formula & space group & system & functional & remark & result & observed \\
\hline
Cs2 Te3 U1 & C2/m, monoclinic & - & r2SCAN+rVV10 & - & ΔH$_f$ -1.21 eV per atom & - \\
pyroxene-type BiGaO$_3$ & - & free holes & r2SCAN + spin-orbit coupling & - & thermopower at 600 K for a doping level of 1e+18 cm⁻³ 725 uV/K; thermopower at 600 K for a doping level of 1e+19 cm⁻³ 527 uV/K; thermopower at 600 K for a doping level of 1e+20 cm⁻³ 332 uV/K; thermopower at 600 K for a doping level of 1e+21 cm⁻³ 154 uV/K & - \\
Ca11Si4O18S & I4/mmm & - & r2SCAN & has imaginary modes & electronic part of the relative permittivity (ε$_{el}$) 3.13; refraction index 1.77; birefringence 0.014; below-bandgap Fresnel reflectance 0.077; α$_{el}$ 47.5 Å³ per formula unit; maximum polar-mode LO frequency ω$_{LO}$ 985 cm-1 & Ca11Si4O18S (jasmundite, I-4m2): refractive index = 1.75 (at 589 nm) \\
AgScSi$_2$O$_6$ & C2/c, No. 15 & - & r2SCAN & - & root-mean-square displacement of Ag along one axis at 298 K 0.122 Å; root-mean-square displacement of Sc along one axis at 298 K 0.068 Å; root-mean-square displacement of Si along one axis at 298 K 0.067 Å; root-mean-square displacement of O along one axis at 298 K 0.088 Å & - \\
O1-CoO2 & P-3m1 & at 300 K & r2SCAN+U+rVV10 & - & lattice thermal conductivity κ$_L$ 160 W m⁻¹ K⁻¹; κ$_L$ (isotopically pure) 160 W m⁻¹ K⁻¹; κ$_{ph}$ with boundary scattering for 100 nm grains 69 W m⁻¹ K⁻¹; lattice thermal diffusivity α$_L$ 56 mm²/s; C$_V$ per unit volume 2.83 MJ/(m³ K); heat-capacity-weighted relative anharmonic linewidth (% of phonon frequency) 0.30 & - \\
O'3-NaNiO2 & C2/m & - & r2SCAN+U & - & phonon cutoff frequency 650 cm-1; highest zone-centre LO frequency 648 cm-1; mean vibrational frequency 356 cm-1; Debye temperature from the mean lattice vibrational frequency 683 K; largest frequency gap in the phonon band structure 0 cm-1; ZPE 66.2 meV per atom & - \\
La$_4$Cu$_3$MoO$_{12}$ & P2$_1$/m, No. 11 & - & r2SCAN & - & formation energy relative to the convex hull 21 meV per atom; atomization energy per atom 5.93 eV per atom; calculated density 5.75 g/cc & - \\
ErAgW$_2$O$_8$ & C2/m, No. 12 & - & r2SCAN & - & ε(0) 15.1 & - \\
MgHg$_2$Se$_3$ & Imm2, No. 44 & free holes & r2SCAN + spin-orbit coupling & The undoped crystal's own electrons and holes change the coefficient by 10 μV/K or more up to 10¹⁸ per cm³ at 600 K and up to 10¹⁹ at 900 K, and the second set's often at heavier doping and lower temperature too. Those values, of which some even have their sign reversed, hang on the gap, and on giving electrons and holes the same relaxation time. r2SCAN usually makes a gap too narrow. HSE06 gives these bands a gap of 0.88 eV & max. power factor/τ (T = 300 K) 8.3 ×10¹⁰ W/(m K² s); max. power factor/τ (T = 600 K) 28 ×10¹⁰ W/(m K² s); max. power factor/τ (T = 900 K) 52 ×10¹⁰ W/(m K² s) & - \\
TaOF3 & Cmcm & - & r2SCAN+rVV10 & - & mean vibrational wavenumber of the Ta sublattice 195 cm-1; mean vibrational wavenumber of the O sublattice 467 cm-1; mean vibrational wavenumber of the F sublattice 318 cm-1 & - \\
ZnGeAsP & R3m, No. 160 & 600 K & r2SCAN & - & phonon frequency at 50% of cumulative κ$_{lat}$ (grain size 100 nm) 75 cm-1; phonon frequency at 90% of cumulative κ$_{lat}$ (grain size 100 nm) 122 cm-1 & - \\
CsLuCdTe$_3$ & Cmcm, No. 63 & free holes & HSE06 + spin-orbit coupling & - & thermopower at room temperature for a doping level of 1e+18 cm⁻³ 406 uV/K; thermopower at room temperature for a doping level of 1e+19 cm⁻³ 218 uV/K; thermopower at room temperature for a doping level of 1e+20 cm⁻³ 82 uV/K; thermopower at room temperature for a doping level of 1e+21 cm⁻³ 20 uV/K & - \\